DFT results

Rh(CH₂CHCH₂)(CO)₂(g) + 3 O₂(g) → Rh(s) + 3 CO₂(g) + 2 CO(g) + 5/2 H₂(g)
functional: RPBE//rev-vdW-DF2
remark: this method missed its lab check, putting depositions too far uphill
electronic reaction energy: -10.39 eV
reaction free energy with each gas at 1 bar (200 °C): -12.73 eV
reaction free energy with each gas at 1 bar (300 °C): -13.13 eV
reaction free energy with each gas at 1 bar (400 °C): -13.53 eV

reaction Ni(EtCp)2(g) + H2(g) + 2 SiH4(g) → NiSi2(s) + 7 C2H4(g)
functional: optB88-vdW//rev-vdW-DF2
remark: this method missed its lab check, putting depositions too far uphill
electronic reaction energy: 0.04 eV
reaction free energy with each gas at 1 bar (200 °C): -2.07 eV
reaction free energy with each gas at 1 bar (300 °C): -2.59 eV
reaction free energy with each gas at 1 bar (400 °C): -3.10 eV

reaction Co(EtCp)2(g) + 5 (CH3)3CNH2(g) → Co(s) + 5 CH3C(CH2)NH2(g) + 19/2 C2H4(g)
functional: r2SCAN+rVV10//rev-vdW-DF2
remark: this method missed its lab check, putting depositions too far uphill
electronic reaction energy: 12.12 eV
reaction free energy with each gas at 1 bar (200 °C): 4.28 eV
reaction free energy with each gas at 1 bar (300 °C): 2.81 eV
reaction free energy with each gas at 1 bar (400 °C): 1.37 eV

the reaction WH2Cp2(g) + 2 NH3(g) → W(s) + 4 C2H4(g) + 2 HCN(g)
functional: r2SCAN+rVV10//rev-vdW-DF2
remark: this method missed its lab check, putting depositions too far uphill
electronic reaction energy: 4.03 eV
reaction free energy with each gas at 1 bar (200 °C): 1.21 eV
reaction free energy with each gas at 1 bar (300 °C): 0.66 eV
reaction free energy with each gas at 1 bar (400 °C): 0.12 eV

the reaction Ir(hfac)(CO)2(g) + 1/2 BH3(g) → Ir(s) + 1/2 BH2OC(CF3)(CHC(CF3)(O))(g) + 1/2 Hhfac(g) + 2 CO(g), Hhfac: hexafluoroacetylacetone (enol), hfac: hexafluoroacetylacetonate
functional: optB88-vdW//rev-vdW-DF2
remark: this method missed its lab check, putting depositions too far uphill
electronic reaction energy: 0.41 eV
reaction free energy with each gas at 1 bar (200 °C): -0.72 eV
reaction free energy with each gas at 1 bar (300 °C): -0.94 eV
reaction free energy with each gas at 1 bar (400 °C): -1.16 eV

reaction ScCp2Cl(g) + SiH3CH3(g) → ScSi(s) + 29/14 CpH(g) + 9/14 CH4(g) + HCl(g)
functional: r2SCAN+rVV10//rev-vdW-DF2
remark: this method missed its lab check, putting depositions too far uphill
electronic reaction energy: 2.94 eV
reaction free energy with each gas at 1 bar (200 °C): 1.92 eV
reaction free energy with each gas at 1 bar (300 °C): 1.70 eV
reaction free energy with each gas at 1 bar (400 °C): 1.49 eV

RuCl₄(g) + 2 H₂O(g) → Ru(s) + O₂(g) + 4 HCl(g)
functional: rev-vdW-DF2
remark: this method missed its lab check, putting depositions too far uphill
electronic reaction energy: 2.93 eV
reaction free energy with each gas at 1 bar (200 °C): 1.45 eV
reaction free energy with each gas at 1 bar (300 °C): 1.21 eV
reaction free energy with each gas at 1 bar (400 °C): 0.97 eV

reaction MoH2Cp2(g) + 3 SiH2I2(g) → MoSi2(s) + SiI2(g) + 5 C2H2(g) + 2 H2(g) + 4 HI(g)
functional: RPBE//rev-vdW-DF2
remark: this method missed its lab check, putting depositions too far uphill
electronic reaction energy: 11.81 eV
reaction free energy with each gas at 1 bar (200 °C): 5.47 eV
reaction free energy with each gas at 1 bar (300 °C): 4.30 eV
reaction free energy with each gas at 1 bar (400 °C): 3.12 eV

reaction CoCp(CO)2(g) + 2 SiH4(g) → CoSi2(s) + CH3CCH(g) + C2H2(g) + 2 CO(g) + 7/2 H2(g)
functional: rev-vdW-DF2
remark: this method missed its lab check, putting depositions too far uphill
electronic reaction energy: 3.30 eV
reaction free energy with each gas at 1 bar (200 °C): 0.10 eV
reaction free energy with each gas at 1 bar (300 °C): -0.51 eV
reaction free energy with each gas at 1 bar (400 °C): -1.12 eV

reaction Ni(tmeda)Cl2(g) + 3 Al(CH3)3(g) → NiAl(s) + 2 Al(CH3)2Cl(g) + tmeda(g) + 5 CH3(g), tmeda: tetramethylethylenediamine
functional: rev-vdW-DF2
remark: this method missed its lab check, putting depositions too far uphill
electronic reaction energy: 5.89 eV
reaction free energy with each gas at 1 bar (200 °C): 2.57 eV
reaction free energy with each gas at 1 bar (300 °C): 1.98 eV
reaction free energy with each gas at 1 bar (400 °C): 1.41 eV

reaction Zr(N(CH3)2)3Cp(g) + 2 SiCl4(g) + 5 H2(g) → ZrSi2(s) + 3 CH3NCH2(g) + 5/2 C2H4(g) + 8 HCl(g)
functional: optB88-vdW//rev-vdW-DF2
remark: this method missed its lab check, putting depositions too far uphill
electronic reaction energy: 10.51 eV
reaction free energy with each gas at 1 bar (200 °C): 5.93 eV
reaction free energy with each gas at 1 bar (300 °C): 5.01 eV
reaction free energy with each gas at 1 bar (400 °C): 4.10 eV

the reaction ZrCpCl3(g) + 47/4 Al(CH3)3(g) → ZrAl3(s) + 23/4 Al(CH3)2Cp(g) + 3 AlCl(g) + 95/4 H2(g)
functional: RPBE//rev-vdW-DF2
remark: this method missed its lab check, putting depositions too far uphill
electronic reaction energy: 18.06 eV
reaction free energy with each gas at 1 bar (200 °C): 6.10 eV
reaction free energy with each gas at 1 bar (300 °C): 4.35 eV
reaction free energy with each gas at 1 bar (400 °C): 2.56 eV

reaction 1/2 [RuCl2(CO)3]2(g) + 5/3 Al(C2H5)3(g) → RuAl(s) + 2/3 AlCl3(g) + 5 C2H4(g) + 3 CO(g) + 5/2 H2(g)
functional: optB88-vdW//rev-vdW-DF2
remark: this method missed its lab check, putting depositions too far uphill
electronic reaction energy: 4.36 eV
reaction free energy with each gas at 1 bar (200 °C): -2.33 eV
reaction free energy with each gas at 1 bar (300 °C): -3.53 eV
reaction free energy with each gas at 1 bar (400 °C): -4.72 eV

reaction 76/5 Ti5Si3(s) + Ti(CH3)2Cp2(g) → 57/5 Ti5Si4(s) + 8 TiH2(s) + 12 TiC(s)
functional: rev-vdW-DF2
remark: this method missed its lab check, putting depositions too far uphill
electronic reaction energy: -22.35 eV
reaction free energy with each gas at 1 bar (200 °C): -21.20 eV
reaction free energy with each gas at 1 bar (300 °C): -20.69 eV
reaction free energy with each gas at 1 bar (400 °C): -20.15 eV

reaction Ni(acac)2(g) + 1/2 (CH3)3CNH2(g) → Ni(s) + 2 Hacac(g) + 3/4 C2H4(g) + 1/2 HCN(g), Hacac: acetylacetone (enol), acac: acetylacetonate
functional: rev-vdW-DF2
remark: this method missed its lab check, putting depositions too far uphill
electronic reaction energy: 1.52 eV
reaction free energy with each gas at 1 bar (200 °C): -0.14 eV
reaction free energy with each gas at 1 bar (300 °C): -0.45 eV
reaction free energy with each gas at 1 bar (400 °C): -0.75 eV

reaction Ti(N(CH3)2)4(g) + 4 SiH2I2(g) → TiSi2(s) + 2 SiI4(g) + 2 HN(CH3)2(g) + 2 CH3NCH2(g) + 4 H2(g)
functional: r2SCAN+rVV10//rev-vdW-DF2
remark: this method missed its lab check, putting depositions too far uphill
electronic reaction energy: 2.60 eV
reaction free energy with each gas at 1 bar (200 °C): -0.38 eV
reaction free energy with each gas at 1 bar (300 °C): -0.94 eV
reaction free energy with each gas at 1 bar (400 °C): -1.51 eV

the reaction 2 NiCp2(g) + 3 AlI3(g) + 13/2 H2(g) → Ni2Al3(s) + 4 CpH(g) + 9 HI(g)
functional: rev-vdW-DF2
remark: this method missed its lab check, putting depositions too far uphill
electronic reaction energy: 3.20 eV
reaction free energy with each gas at 1 bar (200 °C): 2.11 eV
reaction free energy with each gas at 1 bar (300 °C): 1.86 eV
reaction free energy with each gas at 1 bar (400 °C): 1.64 eV

reaction 2 Ni(iPr-dad)2(g) + 1/2 Si2Cl6(g) → Ni2Si(s) + 4 CH3CN(g) + 6 C2H4(g) + 4 C2H2(g) + 4 HCN(g) + 13/2 H2(g) + 3 HCl(g), iPr-dad: 1,4-diisopropyl-1,4-diazabutadiene
functional: optB88-vdW//rev-vdW-DF2
remark: this method missed its lab check, putting depositions too far uphill
electronic reaction energy: 27.25 eV
reaction free energy with each gas at 1 bar (200 °C): 5.26 eV
reaction free energy with each gas at 1 bar (300 °C): 1.36 eV
reaction free energy with each gas at 1 bar (400 °C): -2.54 eV

gas–solid reaction 2 AlH(CH₃)₂(g) + RuO₄(g) → RuAl₂(s) + 4 CO(g) + 7 H₂(g)
functional: rev-vdW-DF2
remark: this method missed its lab check, putting depositions too far uphill
electronic reaction energy: -1.04 eV
reaction free energy with each gas at 1 bar (200 °C): -6.51 eV
reaction free energy with each gas at 1 bar (300 °C): -7.42 eV
reaction free energy with each gas at 1 bar (400 °C): -8.35 eV

the reaction Hf(CH3)2Cp2(g) + SiCl4(g) + 9 H2(g) → HfSi(s) + 9/2 C2H4(g) + 3 CH4(g) + 4 HCl(g)
functional: r2SCAN+rVV10//rev-vdW-DF2
remark: this method missed its lab check, putting depositions too far uphill
electronic reaction energy: 0.95 eV
reaction free energy with each gas at 1 bar (200 °C): 0.66 eV
reaction free energy with each gas at 1 bar (300 °C): 0.39 eV
reaction free energy with each gas at 1 bar (400 °C): 0.16 eV

reaction 1/3 [CuCl]3(g) + 1/2 HCHO(g) → Cu(s) + 1/2 CO(g) + HCl(g)
functional: rev-vdW-DF2
remark: this method missed its lab check, putting depositions too far uphill
electronic reaction energy: -0.03 eV
reaction free energy with each gas at 1 bar (200 °C): -0.47 eV
reaction free energy with each gas at 1 bar (300 °C): -0.55 eV
reaction free energy with each gas at 1 bar (400 °C): -0.63 eV

reaction Pt(acac)2(g) + 8 O2(g) → Pt(s) + 10 CO2(g) + 7 H2(g), acac: acetylacetonate
functional: r2SCAN+rVV10//rev-vdW-DF2
remark: this method missed its lab check, putting depositions too far uphill
electronic reaction energy: -30.24 eV
reaction free energy with each gas at 1 bar (200 °C): -35.95 eV
reaction free energy with each gas at 1 bar (300 °C): -36.89 eV
reaction free energy with each gas at 1 bar (400 °C): -37.85 eV

reaction 2 Co(acac)2(g) + 7 SiCl4(g) → Co2Si(s) + 6 SiCl2(g) + 6 C2H2(g) + 8 CO(g) + 16 HCl(g), acac: acetylacetonate
functional: rev-vdW-DF2
remark: this method missed its lab check, putting depositions too far uphill
electronic reaction energy: 45.63 eV
reaction free energy with each gas at 1 bar (200 °C): 22.23 eV
reaction free energy with each gas at 1 bar (300 °C): 17.98 eV
reaction free energy with each gas at 1 bar (400 °C): 13.74 eV

reaction 4 Cu(s) + Cu(hfac)2(g) → 5 CuF2(s) + 8 C(s) + 2 CO2(g) + 2 HF(g), hfac: hexafluoroacetylacetonate
functional: RPBE//rev-vdW-DF2
remark: this method missed its lab check, putting depositions too far uphill
electronic reaction energy: -3.96 eV
reaction free energy with each gas at 1 bar (200 °C): -5.91 eV
reaction free energy with each gas at 1 bar (300 °C): -6.27 eV
reaction free energy with each gas at 1 bar (400 °C): -6.63 eV